DFT results

formula & space group & method & result \\
\hline
CsCuPaTe3 & Cmcm & r²SCAN+rVV10 & hole mass (along a) 45 m_e \\
Fe2CrO5 & C2/c & r²SCAN+U & bulk over shear modulus 2.32; longitudinal sound speed 8.03 km/s; transverse sound speed 4.20 km/s; mean sound speed 4.70 km/s; Debye temperature 647 K; minimum lattice thermal conductivity 2.0 W/(m K) \\
La2Pd3GaAs4 & P-4m2 & r2SCAN meta-GGA & electrons per atom (filled shells, Ga 4s) 1.2; band centre from the Fermi level (filled shells, Ga 4s) -6.34 eV; electrons per atom (filled shells, Ga 4p) 1.8; electrons per atom (filled shells, As 4s) 1.6; band centre from the Fermi level (filled shells, As 4s) -11.56 eV; electrons per atom (filled shells, As 4p) 3.5 \\
Ca2Ni4ZnGe3 & P-4m2 & r2SCAN meta-GGA & interband ε2 (3 eV) 6.7; interband ε2 (5 eV) 6.2 \\
Sc4RhPd2Ag & R-3m & r2SCAN meta-GGA & calculated band gap 0.00 eV \\
Hf2PdAl3 & P63/mmc & r2SCAN meta-GGA & interband ε2 (0.5 eV) 64; interband ε2 (0.75 eV) 49; interband ε2 (1 eV) 32; interband ε2 (1.25 eV) 24; interband ε2 (1.5 eV) 21; interband ε2 (2 eV) 19 \\
Ca2Zn3Sn & Fmmm & r2SCAN meta-GGA & unscreened plasma energy of free electrons 3.38 eV; least unscreened plasma energy over polarisations 3.11 eV; lowest plasmon 12.24 eV; plasmonic quality −ε1/ε2 at 633 nm 0.32; sunlight absorbed by an opaque piece 40 %; daylight through a 10 nm film 28 % \\
UHfS4 & Imma & r²SCAN+rVV10 & plasma frequency 0.59 eV; rms Fermi velocity 1.39 ×10⁵ m/s; resistivity times mean free path 214 ×10⁻¹⁶ Ω m²; lowest plasma frequency 0.38 eV; highest plasma frequency 0.84 eV; resistivity times mean free path along best axis 106 ×10⁻¹⁶ Ω m² \\
Y2FePt9 & P4/mmm & r2SCAN meta-GGA & site moments (Fe) 3.64 μB \\
HfZrPd2 & Amm2 & r2SCAN meta-GGA & field gradient Vzz (Hf) 3.36 ×10²¹ V/m²; field gradient's asymmetry (Hf) 0.79; quadrupole coupling size (Hf) 274 MHz; highest NQR line (Hf) 54.7 MHz; field gradient Vzz (Zr) 2.27 ×10²¹ V/m²; field gradient's asymmetry (Zr) 0.48 \\
Bi(NO3)3 & P21/c & r²SCAN+rVV10 & nearest neighbours (N–O) 1.22 Å; nearest neighbours (Bi–O) 2.43 Å \\
Rb2SnAs2 & Ibam & r²SCAN+rVV10 & mean Bader basin volume (Rb) 31.9 Å³; mean Bader basin volume (Sn) 23.1 Å³; mean Bader basin volume (As) 46.3 Å³ \\
CsCaScF6 & Imma & r2SCAN meta-GGA & electron density of states mass 5.0 m_e; effective density of conduction states at 300 K 2.8e+20 per cm³; distance to the next conduction band 0.00 eV; hole mass 16 m_e; hole density of states mass 22 m_e; effective density of valence states at 300 K 2.6e+21 per cm³ \\
Na4PbCe3S8 & R-3m & r2SCAN meta-GGA & sizes of spin moments (with spin-orbit coupling, Ce) 0.70 μB; net spin moment (with spin-orbit coupling) 0.66 μB per formula unit \\
SrIn6Sn & Cmmm & r2SCAN meta-GGA & plasma frequency 6.19 eV; rms Fermi velocity 9.56 ×10⁵ m/s; resistivity times mean free path 13.1 ×10⁻¹⁶ Ω m²; lowest plasma frequency 5.94 eV; highest plasma frequency 6.61 eV; resistivity times mean free path along best axis 11.2 ×10⁻¹⁶ Ω m² \\
Fr3Br2Cl & P-3m1 & r²SCAN+rVV10 & electron density of states mass 0.34 m_e; effective density of conduction states at 300 K 5e+18 per cm³; distance to the next conduction band 1.40 eV; hole mass 6.2 m_e; hole density of states mass 18 m_e; effective density of valence states at 300 K 1.9e+21 per cm³ \\